formula	symmetry	system	method	remark	electron band mass [mₑ]
HfGeO4	Cmmm	-	PW91	-	0.31
SrCaC₂O₆	Pmc2₁, No. 26	-	DFT-PBE	-	1.11
LiCu2VS4	P-42m	-	BLYP	-	3.39
Sr2TiSnO6	P4/mmm	-	DFT-PBEsol	doubtful	1.79
Bi₂Sb₂STe₂Se₃	Pm, No. 6	-	PBE+D3(BJ)	doubtful: the gap is so narrow that the bands may be inverted	0.14
Cs2PdF6	Fm-3m	-	mBJ	-	7.37
chalcopyrite LiGaSe₂	-	-	DFT-PBEsol	-	0.23
Hf₂Zr₃S₁₀	C2/m, No. 12	-	DFT (r2SCAN)	doubtful: differences from other cells or methods may come from unequal k-meshes, smearings or other settings	0.67
GaP3O9	Cc	-	DFT-PBE	-	0.57
AlInGaAs₃	Cc, No. 9	-	DFT-PBEsol	-	0.04
InGaAl2As2Sb2	Fmm2	-	DFT-PBEsol	doubtful: the gap is so narrow that the bands may be inverted	0.12
Yb₄Se₃S	Pm-3m, No. 221	-	r²SCAN+rVV10	-	0.33
MgHgZnTe₃	P3m1, No. 156	-	DFT-PBE	-	0.05
Al₂In₃GaTe₂Se₄	-	2D form	DFT-PBEsol	-	0.20
Ga₄Te₃S	Cm, No. 8	-	rVV10	-	0.31
2H-MoTe₂	P6₃/mmc, No. 194	2D form, 3-layer	rev-vdW-DF2	-	0.53
LaScAlGaO₆	R3, No. 146	-	DFT-PBEsol	doubtful	3.34
InGaAlP3	P3m1	-	DFT (LDA)	-	0.11
SnSi₅Ge₆	Cm, No. 8	-	mBJ	doubtful	0.30
ilmenite-type MgSnO₃	-	-	DFT (r2SCAN)	-	0.32
Mo2S3Se	C2/m	-	PBE+D3(BJ)	doubtful	0.57
WMo₃O₁₂	Cm, No. 8	2D form, 1 monolayer	DFT (LDA)	-	0.42
Hf2ZrS6	C2/m	-	PBE+D3(BJ)	doubtful	0.58
2H-SnS2	P-3m1	-	PBE+D3	-	0.38
parascandolaite (KMgF₃)	-	-	r²SCAN+D3(BJ)	-	0.52
Cu₂InAlO₄	C2/m, No. 12	-	DFT-PBEsol	-	0.53
Li3PSeS3	Cm	-	DFT (LDA)	doubtful	1.71
CaCrO₄	I4₁/amd, No. 141	-	DFT (r2SCAN)	-	1.41
Bi4S3Te3	C2/m	-	r²SCAN+D4	-	0.15
ScInN2	P4/mmm	-	DFT-PBE	doubtful	0.33
β-GaS	-	-	PBE+D3(BJ)	-	0.58
wurtzite-derived Zn₃WN₄	-	-	DFT (LDA)	doubtful	1.47